{"formula": "BaCu2SnGe", "sg": "P4/nmm", "xc": "r²SCAN", "zz component of the Ba electric-field-gradient tensor in its principal axis system [×10²¹ V/m²]": 3.59, "asymmetry parameter of the electric field gradient at Ba": 0.00, "size of the Ba NMR quadrupolar coupling CQ [MHz]": 20.5, "highest Ba NQR frequency [MHz]": 10.2, "zz component of the Sn electric-field-gradient tensor in its principal axis system [×10²¹ V/m²]": -18.7, "asymmetry parameter of the electric field gradient at Sn": 0.00}
{"formula": "La2IrAg", "sg": "P21/m", "xc": "r²SCAN", "imaginary part of the interband dielectric function at 3 eV": 13, "imaginary part of the interband dielectric function at 5 eV": 7.5}
{"formula": "FrCu2F6", "sg": "I41/amd", "xc": "r²SCAN", "abs(m_spin) on Cu (SOC) [Bohr magnetons]": 0.97}
{"formula": "CoMn2N2", "sg": "I4/mmm", "xc": "r²SCAN", "shear modulus G [GPa]": 102, "Young's modulus [GPa]": 248, "Poisson's ratio (μ)": 0.21, "volumetric mass density [g/cm3]": 6.54, "bulk modulus (K) [GPa]": 144, "universal anisotropic index": 0.38}
{"formula": "RbAuThTe3", "sg": "Cmcm", "xc": "r2SCAN+rVV10", "a-axis electron effective mass [m0]": 0.54, "effective electron mass in the c direction [m0]": 2.2, "electron effective mass along b [m0]": 2.2}
{"formula": "LaMgPtZn2", "sg": "Imm2", "xc": "r²SCAN", "remark": "metallic, and in good metals electrons carry most of the heat", "bulk-to-shear modulus ratio": 3.03, "speed of longitudinal sound waves [km s⁻¹]": 3.71, "transverse wave speed cT [km s⁻¹]": 1.78, "Debye sound velocity vD [km s⁻¹]": 2.00, "Debye temperature [K]": 217, "minimum lattice thermal conductivity κ_min [W/m·K]": 0.54}
{"formula": "Ra2HIO6", "sg": "Cm", "xc": "r²SCAN", "average partial charge on radium by Bader partitioning [e]": 1.68, "average partial charge on hydrogen by Bader partitioning [e]": 0.58, "average partial charge on iodine by Bader partitioning [e]": 3.52, "average partial charge on oxygen by Bader partitioning [e]": -1.24}
{"formula": "Mg4RhGe", "sg": "C2/c", "xc": "r²SCAN", "free-carrier plasma frequency [eV]": 3.10, "root mean square (RMS) electron velocity on the Fermi surface [×10⁵ m/s]": 4.33, "ρλ [×10⁻¹⁶ Ω m²]": 23.6, "minimum plasma frequency [eV]": 2.77, "maximum Drude plasma frequency [eV]": 3.32, "figure of merit ρλ along the optimal transport axis [×10⁻¹⁶ Ω m²]": 20.6}